Simulation summary

## CuBSeS (I212121), 1 + 1 superlattice
HSE results
volume: 15.5 Å³/atom

## Ba2Co3Rh3Pb4 (P6/mmm), 1 + 1 superlattice
GGA-PBEsol results
volume: 20.6 Å³/atom

## tetragonal Co2ZrSi2 (I4/mmm, no. 139)
r²SCAN results
volume: 13.3 Å³/atom

## orthorhombic TaAlSi (Pmn21, no. 31), 2 + 2 superlattice
PET-OMat-S (machine-learned potential) results
volume: 15.5 Å³/atom

## TaPd (P4/nmm)
PET-MAD-S 1.6 (machine-learned potential) results
volume: 16.4 Å³/atom

## monoclinic VIr2 (C2/m, no. 12)
r2SCAN+D3(BJ) results
volume: 13.7 Å³/atom

## orthorhombic VPdPt (Pmmn, no. 59), 2 + 2 superlattice
GGA-PBEsol results
volume: 14.0 Å³/atom

## cubic LiNbFePb (F-43m, no. 216)
r²SCAN results
volume: 15.0 Å³/atom

## tetragonal Ti2Si (P4/nmm, no. 129)
GGA-PBEsol results
volume: 15.3 Å³/atom

## hexagonal Hf6FeSe2 (P-62m, no. 189)
HSE results
volume: 18.6 Å³/atom

## Ti10VCr (P-62m), 1 + 1 superlattice
r²SCAN results
volume: 16.9 Å³/atom

## AgAuP2O4 (Pm), 2 + 2 superlattice
HSE06+D3 results
volume: 15.6 Å³/atom

## orthorhombic Ag6InSn (Cmme, no. 67), 2 + 2 superlattice
GGA-PBEsol results
volume: 18.0 Å³/atom

## PdTeSe (P-3m1), 2 + 2 superlattice
r2SCAN+D3(BJ)+SOC results
volume: 22.2 Å³/atom

## orthorhombic ZrPtSi2 (Cmcm, no. 63)
HSE results
volume: 16.3 Å³/atom

## tetragonal SrSe2Te (P-421m, no. 113)
GGA-PBEsol results
volume: 26.2 Å³/atom

## La2Cu2Zn4SiGe (Pmm2), 1 + 1 superlattice
PET-OMat-S (machine-learned potential) results
volume: 18.8 Å³/atom

## Pd2Al (I4/mcm)
HSE results
volume: 14.8 Å³/atom

## tetragonal ordered PbSe0.5S0.5 (P4/mmm, no. 123), 1 + 1 superlattice
GAM results
volume: 30.6 Å³/atom

## monoclinic Co2Ni3Pt3Al4 (Pc, no. 7), 2 + 2 superlattice
GGA-PBEsol results
volume: 12.7 Å³/atom

## trigonal CsAlBiH (P3m1, no. 156)
DFT-LDA results
volume: 28.0 Å³/atom

## antifluorite Mg2C
PET-OMat-S (machine-learned potential) results
volume: 13.6 Å³/atom

## tetragonal TaVPd (P4mm, no. 99), 1 + 1 superlattice
GGA-PBEsol results
volume: 15.1 Å³/atom

## Pt2CuAl3 (Cmmm)
GGA-PBEsol results
volume: 13.9 Å³/atom